Compound  System  Method  Remark  Infrared intensity gained (per cell, as that of one line of the same height) [km/mol]
Ge(100)-(2×1):H,SH (one of each per dimer, SH at the same end of every dimer in a row)  gain peak (mostly the symmetric C-H stretch of CH3 bonded to Si) in the infrared difference spectrum (after less before, reacting groups only, field normal to the surface, 20 cm-1 line width) of the step S-H* + SiMe3(NMe2) → S-SiMe3* + HNMe2, cell area 1.3 nm²  r²SCAN+rVV10  not checked against measurements; the product may have lower forms  4.4
bare α-quartz SiO₂(0001), closed by siloxane bridges  gain peak (mostly the umbrella of CH3 bonded to Si) in the infrared difference spectrum (after less before, reacting groups only, field normal to the surface, 20 cm-1 line width) of the step SiMe3(NMe2) → SiMe3* + NMe2*, cell area 1.4 nm²  r²SCAN+rVV10  not checked against measurements; the product may have lower forms  14
α-Al₂O₃(0001) (hydroxylated, bridging OH: 15.3 nm⁻²)  gain peak (mostly the antisymmetric deformation of CH3 bonded to Si) in the infrared difference spectrum (after less before, reacting groups only, field normal to the surface, 20 cm-1 line width) of the step O-H* + O-SiMe2(NMe2)* → (O)2SiMe2* + HNMe2 (earlier: SiMe2(NMe2)2 binds at O-H and loses NMe2 as HNMe2), cell area 1.4 nm²  r²SCAN+rVV10  not checked against measurements; the product may have lower forms  2.4
hydroxylated cubic bixbyite Y₂O₃(111) at a bridging OH coverage of 3.1 per nm²  gain peak (mostly the antisymmetric C-H stretch of CH3 bonded to Si; the higher in wavenumber of 2 such) in the infrared difference spectrum (after less before, reacting groups only, field normal to the surface, 20 cm-1 line width) of the step O-H* + SiMe3(NMe2) → O-SiMe3* + HNMe2, cell area 1.9 nm²  r²SCAN+rVV10  not checked against measurements; the product may have lower forms  16
β-Si₃N₄(0001) with NH₂ and NH coverages of 6.0 and 6.0 nm⁻²  gain peak (mostly the N-H stretch of hydrogen-bonded NH2 bonded to Si; the lower in wavenumber of 2 such) in the infrared difference spectrum (after less before, reacting groups only, field normal to the surface, 20 cm-1 line width) of the step N-HfCl(NH2)2* + NH3 → N-Hf(NH2)3* + HCl (earlier: HfCl4 binds at N-H and loses Cl as HCl, then NH3 replaces the grafted group's Cl with NH2, releasing HCl (twice)), cell area 1.5 nm²  r²SCAN+rVV10  not checked against measurements; the product may have lower forms  100
otherwise H-terminated Si(001)-2×1  gain peak (mostly the symmetric Si-H stretch of SiH3 bonded to Ge) in the infrared difference spectrum (after less before, reacting groups only, field normal to the surface, 20 cm-1 line width) of the step SiH3CH3(g) → SiH3* + CH3* (at the two atoms of one dimer (bare Si and bare Ge)), cell area 2.4 nm²  r²SCAN+rVV10  not checked against measurements; the product may have lower forms  33
Al(111) with no preadsorbed species  gain peak (mostly the antisymmetric deformation of CH3 bonded to N) in the infrared difference spectrum (after less before, reacting groups only, field normal to the surface, 20 cm-1 line width) of the step Hf(NMe2)4 → Hf(NMe2)3* + NMe2*, cell area 1.1 nm²  r²SCAN+rVV10  not checked against measurements; the product may have lower forms  7.1
bare Cu(111)  gain peak (mostly the C-H stretch of CH bonded to two C) in the infrared difference spectrum (after less before, reacting groups only, field normal to the surface, 20 cm-1 line width) of the step aniline → NHPh* + H* (aniline dissociates at a bond to H), 0.9 nm² cell  r²SCAN+rVV10  not checked against measurements; the product may have lower forms  1.5
Ru(0001) with no preadsorbed species  gain peak (mostly the C-H stretch of CH3 bonded to N; the higher in wavenumber of 2 such) in the infrared difference spectrum (after less before, reacting groups only, field normal to the surface, 20 cm-1 line width) of the step Hf(NMe2)4 → Hf(NMe2)3* + NMe2*, cell area 1.0 nm²  r²SCAN+rVV10  not checked against measurements; the product may have lower forms  1.3
OH-covered monoclinic HfO₂(1̄11) (2.3 terminal OH nm⁻², 2.3 bridging OH nm⁻²)  gain peak (mostly the O-H stretch of hydrogen-bonded OH bonded to two Hf; the lower in wavenumber of 2 such) in the infrared difference spectrum (after less before, reacting groups only, field normal to the surface, 20 cm-1 line width) of the step O-H* + Si2Cl6 → O-Si(SiCl3)Cl2* + HCl (SiCl3 = trichlorosilyl), cell area 1.3 nm²  r²SCAN+rVV10  not checked against measurements; the product may have lower forms  15
Si0.5Ge0.5(100), with OH on each dimer's Si and H on its Ge, on alternate sides of the row  gain peak (mostly the umbrella of CH3 bonded to Si) in the infrared difference spectrum (after less before, reacting groups only, field normal to the surface, 20 cm-1 line width) of the step O-H* + SiMe3(NMe2) → O-SiMe3* + HNMe2, 1.2 nm² cell  r²SCAN+rVV10  not checked against measurements; one random arrangement of the alloy; the product may have lower forms  29